H-transfer step from adsorbed CH3NC to the Ru(0001) surface, CH3NC* → CH2NC* + H*
functional: harmonic transition-state theory on RPBE//rev-vdW-DF2
200 °C forward rate constant, log10(k/s⁻¹): 3.7
300 °C forward rate constant, log10(k/s⁻¹): 5.2
400 °C forward rate constant, log10(k/s⁻¹): 6.3
300 °C reverse rate constant per site at unit coverages, log10(k/s⁻¹): 5.4

dissociation of adsorbed AlH(CH3)2F into AlH(CH3)2* and F* on Al-terminated Al3Ta(110)
functional: harmonic transition-state theory on rev-vdW-DF2
remark: this method missed its lab check on barriers
200 °C forward rate constant, log10(k/s⁻¹): 6.4
300 °C forward rate constant, log10(k/s⁻¹): 7.5
400 °C forward rate constant, log10(k/s⁻¹): 8.2
300 °C reverse rate constant per site at unit coverages, log10(k/s⁻¹): 10.5

reaction Mo(cyclo[C(CHCH3)CHCHCHCHCH])(PhEt)* → Mo(PhEt)* + cyclo[C(CHCH3)CHCHCHCHCH]* on Mo(321), PhEt: ethylbenzene
functional: harmonic transition-state theory on rev-vdW-DF2
remark: this method missed its lab check on barriers; close to its periodic image, so may depend on the cell's size; only an estimate, as no saddle converged
200 °C forward rate constant, log10(k/s⁻¹): -6.1
300 °C forward rate constant, log10(k/s⁻¹): -2.7
400 °C forward rate constant, log10(k/s⁻¹): -0.2

the reaction TiBr4* + Al* → TiBr3* + AlBr* on Al-terminated Al3Ti(110)
functional: harmonic transition-state theory on RPBE//rev-vdW-DF2
remark: the program warned about an electronic state
log10 of the forward rate coefficient in s⁻¹ per surface site at 200 °C, for unit coverages of the reactants: 8.2
log10 of the forward rate coefficient in s⁻¹ per surface site at 300 °C, for unit coverages of the reactants: 9.1
log10 of the forward rate coefficient in s⁻¹ per surface site at 400 °C, for unit coverages of the reactants: 9.7
300 °C reverse rate constant per site at unit coverages, log10(k/s⁻¹): 6.0

Cl-transfer step from adsorbed SiHCl3 to the Ir(111) surface, SiHCl3* → SiHCl2* + Cl*
functional: harmonic transition-state theory on optB88-vdW//rev-vdW-DF2
remark: the same calculation in rev-vdW-DF2 missed its lab check on barriers; it probably has a faster way to split; the saddle is mainly another motion than the bond's breaking
200 °C forward rate constant, log10(k/s⁻¹): 5.6
300 °C forward rate constant, log10(k/s⁻¹): 6.7
400 °C forward rate constant, log10(k/s⁻¹): 7.4
300 °C reverse rate constant per site at unit coverages, log10(k/s⁻¹): -3.1
base-10 logarithm of the reactive sticking coefficient at 300 °C: -4.6

dissociation of adsorbed Ta(CH3OH)(NH) to adsorbed Ta(NH) and CH3OH on N-terminated ε-TaN(10-11)
functional: harmonic transition-state theory on r2SCAN+rVV10//rev-vdW-DF2
remark: the same calculation in rev-vdW-DF2 missed its lab check on barriers
200 °C forward rate constant, log10(k/s⁻¹): 0.0
300 °C forward rate constant, log10(k/s⁻¹): 2.4
400 °C forward rate constant, log10(k/s⁻¹): 4.0
300 °C reverse rate constant per site at unit coverages, log10(k/s⁻¹): 1.4

Co(CO)4* → Co(CO)3* + CO* on Si/CoSi2(111) (Si-terminated substrate, 16.1 added Si/nm²), simulation cell of 1.12 nm² in the surface plane
functional: harmonic transition-state theory on RPBE//rev-vdW-DF2
remark: the barrier may be too high, as the path starts above the reactants' lowest state
200 °C forward rate constant, log10(k/s⁻¹): 4.9
300 °C forward rate constant, log10(k/s⁻¹): 6.3
400 °C forward rate constant, log10(k/s⁻¹): 7.2
300 °C reverse rate constant per site at unit coverages, log10(k/s⁻¹): 12.2
base-10 logarithm of the reactive sticking coefficient at 300 °C: -7.8

the reaction CpH* → (Cp)* + H* on Sc/Si-terminated ScSi(010) (axes c < a < b)
functional: harmonic transition-state theory on r2SCAN+rVV10//rev-vdW-DF2
remark: the same calculation in rev-vdW-DF2 missed its lab check on barriers
200 °C forward rate constant, log10(k/s⁻¹): 10.8
300 °C forward rate constant, log10(k/s⁻¹): 11.2
400 °C forward rate constant, log10(k/s⁻¹): 11.5
300 °C reverse rate constant per site at unit coverages, log10(k/s⁻¹): 1.4
base-10 logarithm of the reactive sticking coefficient at 300 °C: 0.0

the reaction H2* → 2 H* on Rh(111) precovered with 7.0 Cl per nm², 1.01 nm² cell
functional: harmonic transition-state theory on rev-vdW-DF2
remark: this method missed its lab check on clean surfaces' barriers
200 °C forward rate constant, log10(k/s⁻¹): 8.9
300 °C forward rate constant, log10(k/s⁻¹): 9.1
400 °C forward rate constant, log10(k/s⁻¹): 9.3
300 °C reverse rate constant per site at unit coverages, log10(k/s⁻¹): 8.5
log10(s_r) at 300 °C, with s_r the reactive sticking coefficient without blocking by the layer: -2.8

dissociation of adsorbed N2 into 2 adsorbed N atoms on Co(0001)
functional: harmonic transition-state theory on optB88-vdW//rev-vdW-DF2
remark: the same calculation in rev-vdW-DF2 missed its lab check on barriers
200 °C forward rate constant, log10(k/s⁻¹): -5.8
300 °C forward rate constant, log10(k/s⁻¹): -2.7
400 °C forward rate constant, log10(k/s⁻¹): -0.5
300 °C reverse rate constant per site at unit coverages, log10(k/s⁻¹): -5.6
base-10 logarithm of the reactive sticking coefficient at 300 °C: -13.3

the reaction SiHCl2* → SiHCl* + Cl* on Si-terminated Mo5Si3(110)
functional: harmonic transition-state theory on optB88-vdW//rev-vdW-DF2
remark: the same calculation in rev-vdW-DF2 missed its lab check on barriers
200 °C forward rate constant, log10(k/s⁻¹): 3.9
300 °C forward rate constant, log10(k/s⁻¹): 5.5
400 °C forward rate constant, log10(k/s⁻¹): 6.6
300 °C reverse rate constant per site at unit coverages, log10(k/s⁻¹): 3.2

*CH3CNCH3 → *CH3CNCH2 + *H on the Ni/Si-terminated NiSi(111) facet
functional: harmonic transition-state theory on r2SCAN+rVV10//rev-vdW-DF2
remark: the same calculation in rev-vdW-DF2 missed its lab check on barriers; the surface itself rearranges
200 °C forward rate constant, log10(k/s⁻¹): 0.0
300 °C forward rate constant, log10(k/s⁻¹): 2.0
400 °C forward rate constant, log10(k/s⁻¹): 3.5
300 °C reverse rate constant per site at unit coverages, log10(k/s⁻¹): 1.8

reaction Co(acac)3* → Co(acac)2* + acac* on Co/Si-terminated CoSi(100), acac: acetylacetonate
functional: harmonic transition-state theory on rev-vdW-DF2
remark: this method missed its lab check on barriers; no saddle, and the path may rise further
200 °C forward rate constant, log10(k/s⁻¹): 4.6
300 °C forward rate constant, log10(k/s⁻¹): 6.2
400 °C forward rate constant, log10(k/s⁻¹): 7.3
300 °C reverse rate constant per site at unit coverages, log10(k/s⁻¹): -9.3
base-10 logarithm of the reactive sticking coefficient at 300 °C: 0.0

the reaction Al(CH3)Cl* → Al(CH3)* + Cl* on Al-terminated RuAl(100)
functional: harmonic transition-state theory on RPBE//rev-vdW-DF2
200 °C forward rate constant, log10(k/s⁻¹): 7.7
300 °C forward rate constant, log10(k/s⁻¹): 8.7
400 °C forward rate constant, log10(k/s⁻¹): 9.3
300 °C reverse rate constant per site at unit coverages, log10(k/s⁻¹): 11.9

F atom transfer from adsorbed WF3 to the Si-terminated (112) surface of tetragonal WSi2, leaving WF2*
functional: harmonic transition-state theory on r2SCAN+rVV10//rev-vdW-DF2
remark: the same calculation in rev-vdW-DF2 missed its lab check on barriers; further bonds break past the saddle
200 °C forward rate constant, log10(k/s⁻¹): 12.1
300 °C forward rate constant, log10(k/s⁻¹): 12.2
400 °C forward rate constant, log10(k/s⁻¹): 12.3
300 °C reverse rate constant per site at unit coverages, log10(k/s⁻¹): -0.7

dissociation of adsorbed SiClI2 into SiI2* and Cl* on Si-terminated TaSi2(10-12)
functional: harmonic transition-state theory on r2SCAN+rVV10//rev-vdW-DF2
remark: the same calculation in rev-vdW-DF2 missed its lab check on barriers
200 °C forward rate constant, log10(k/s⁻¹): 8.7
300 °C forward rate constant, log10(k/s⁻¹): 9.4
400 °C forward rate constant, log10(k/s⁻¹): 9.9
300 °C reverse rate constant per site at unit coverages, log10(k/s⁻¹): 6.9

reaction SiF2I* → SiFI* + F* on Si-terminated ZrSi2(021) (axes c < a < b)
functional: harmonic transition-state theory on rev-vdW-DF2
remark: this method missed its lab check on barriers
200 °C forward rate constant, log10(k/s⁻¹): 3.5
300 °C forward rate constant, log10(k/s⁻¹): 5.1
400 °C forward rate constant, log10(k/s⁻¹): 6.2
300 °C reverse rate constant per site at unit coverages, log10(k/s⁻¹): 3.6

the reaction CHCHCHCCHO* + O* → CHCHCHCCO* + OH* on Cu(111)
functional: harmonic transition-state theory on RPBE//rev-vdW-DF2
log10 of the forward rate coefficient in s⁻¹ per surface site at 200 °C, for unit coverages of the reactants: -1.1
log10 of the forward rate coefficient in s⁻¹ per surface site at 300 °C, for unit coverages of the reactants: 1.5
log10 of the forward rate coefficient in s⁻¹ per surface site at 400 °C, for unit coverages of the reactants: 3.3
300 °C reverse rate constant per site at unit coverages, log10(k/s⁻¹): -0.6

CHNH2* dissociation to NH2* + CH* on Si-terminated MoSi2(112) (tetragonal phase)
functional: harmonic transition-state theory on rev-vdW-DF2
remark: this method missed its lab check on barriers; the surface itself rearranges
200 °C forward rate constant, log10(k/s⁻¹): 6.0
300 °C forward rate constant, log10(k/s⁻¹): 7.2
400 °C forward rate constant, log10(k/s⁻¹): 8.0
300 °C reverse rate constant per site at unit coverages, log10(k/s⁻¹): -6.2

*CNH → *CN + *H on the Al/Ir-terminated IrAl(110) facet
functional: harmonic transition-state theory on RPBE//rev-vdW-DF2
200 °C forward rate constant, log10(k/s⁻¹): 1.9
300 °C forward rate constant, log10(k/s⁻¹): 3.7
400 °C forward rate constant, log10(k/s⁻¹): 4.9
300 °C reverse rate constant per site at unit coverages, log10(k/s⁻¹): 5.0

the reaction SiN* → N* + Si* on Al/Sc-terminated Al3Sc(111)
functional: harmonic transition-state theory on optB88-vdW//rev-vdW-DF2
remark: the same calculation in rev-vdW-DF2 missed its lab check on barriers
200 °C forward rate constant, log10(k/s⁻¹): 3.9
300 °C forward rate constant, log10(k/s⁻¹): 5.4
400 °C forward rate constant, log10(k/s⁻¹): 6.5
300 °C reverse rate constant per site at unit coverages, log10(k/s⁻¹): 3.6

H-transfer step from adsorbed CH2C(CH2)OH to the Ni(111) surface, CH2C(CH2)OH* → CH2C(CH)OH* + H*
functional: harmonic transition-state theory on rev-vdW-DF2
remark: this method missed its lab check on barriers
200 °C forward rate constant, log10(k/s⁻¹): 8.7
300 °C forward rate constant, log10(k/s⁻¹): 9.5
400 °C forward rate constant, log10(k/s⁻¹): 10.0
300 °C reverse rate constant per site at unit coverages, log10(k/s⁻¹): 8.0

reaction Ti(CH3CH(CH2)CH3)F3* → Ti(CH3C(CH2)CH3)F3* + H* on Al-terminated γ-TiAl(110)
functional: harmonic transition-state theory on optB88-vdW//rev-vdW-DF2
remark: the same calculation in rev-vdW-DF2 missed its lab check on barriers; the barrier may be too low, as DFT didn't follow the whole path
200 °C forward rate constant, log10(k/s⁻¹): 8.8
300 °C forward rate constant, log10(k/s⁻¹): 9.5
400 °C forward rate constant, log10(k/s⁻¹): 10.1
300 °C reverse rate constant per site at unit coverages, log10(k/s⁻¹): 9.8

TiBr2(a) + H(a) → TiBr(a) + HBr(a) on C54 TiSi2(111) (Si-terminated)
functional: harmonic transition-state theory on RPBE//rev-vdW-DF2
log10 of the forward rate coefficient in s⁻¹ per surface site at 200 °C, for unit coverages of the reactants: 1.4
log10 of the forward rate coefficient in s⁻¹ per surface site at 300 °C, for unit coverages of the reactants: 3.5
log10 of the forward rate coefficient in s⁻¹ per surface site at 400 °C, for unit coverages of the reactants: 4.9
300 °C reverse rate constant per site at unit coverages, log10(k/s⁻¹): 11.4

dissociation of adsorbed CH3CHCH2 into CH3CHCH* and H* on Si-terminated Mo3Si(110)
functional: harmonic transition-state theory on RPBE//rev-vdW-DF2
200 °C forward rate constant, log10(k/s⁻¹): 6.1
300 °C forward rate constant, log10(k/s⁻¹): 7.3
400 °C forward rate constant, log10(k/s⁻¹): 8.1
300 °C reverse rate constant per site at unit coverages, log10(k/s⁻¹): 8.1
base-10 logarithm of the reactive sticking coefficient at 300 °C: -11.4

reaction Al(EtCp)(CH3)2* → Al(CH3)2* + (EtCp)* on Al/Co-terminated CoAl(110)
functional: harmonic transition-state theory on optB88-vdW//rev-vdW-DF2
remark: the same calculation in rev-vdW-DF2 missed its lab check on barriers; only an estimate, as no saddle converged
200 °C forward rate constant, log10(k/s⁻¹): 11.5
300 °C forward rate constant, log10(k/s⁻¹): 11.9
400 °C forward rate constant, log10(k/s⁻¹): 12.3
300 °C reverse rate constant per site at unit coverages, log10(k/s⁻¹): 7.6
base-10 logarithm of the reactive sticking coefficient at 300 °C: 0.0

splitting of cyclo[C(CH3)(SiI)CHCHCHCH] into cyclo[C(CH3)(Si)CHCHCHCH] and atomic iodine on silicon-terminated PtSi(011) (all species adsorbed, axes b < a < c)
functional: harmonic transition-state theory on optB88-vdW//rev-vdW-DF2
remark: the same calculation in rev-vdW-DF2 missed its lab check on barriers; the saddle has no imaginary mode on a rigid slab
200 °C forward rate constant, log10(k/s⁻¹): 11.7
300 °C forward rate constant, log10(k/s⁻¹): 11.8
400 °C forward rate constant, log10(k/s⁻¹): 11.9
300 °C reverse rate constant per site at unit coverages, log10(k/s⁻¹): 8.7

reaction Al(iPr-amd)* → Al* + iPr-amd* on Al-terminated θ-CuAl2(001), iPr-amd: N,N'-diisopropylacetamidinate
functional: harmonic transition-state theory on r2SCAN+rVV10//rev-vdW-DF2
remark: the same calculation in rev-vdW-DF2 missed its lab check on barriers; no saddle, as the path falls straight to the products
200 °C forward rate constant, log10(k/s⁻¹): 7.1
300 °C forward rate constant, log10(k/s⁻¹): 8.3
400 °C forward rate constant, log10(k/s⁻¹): 9.1
300 °C reverse rate constant per site at unit coverages, log10(k/s⁻¹): 5.7

SiFCH3(a) → CH3(a) + SiF(a) on the (110) face of CsCl-prototype RuSi terminated by both Ru and Si
functional: harmonic transition-state theory on r2SCAN+rVV10//rev-vdW-DF2
remark: the same calculation in rev-vdW-DF2 missed its lab check on barriers
200 °C forward rate constant, log10(k/s⁻¹): 0.0
300 °C forward rate constant, log10(k/s⁻¹): 2.2
400 °C forward rate constant, log10(k/s⁻¹): 3.7
300 °C reverse rate constant per site at unit coverages, log10(k/s⁻¹): 8.6

elementary step Al(CH3)Cl* + * → AlCl* + CH3* on W(110)
functional: harmonic transition-state theory on optB88-vdW//rev-vdW-DF2
remark: the same calculation in rev-vdW-DF2 missed its lab check on barriers; a bond is so stretched that an adsorbate may be little more than its pieces; the barrier may be far too high, as the path may not begin at the reactant's lowest pose
200 °C forward rate constant, log10(k/s⁻¹): 6.4
300 °C forward rate constant, log10(k/s⁻¹): 7.4
400 °C forward rate constant, log10(k/s⁻¹): 8.2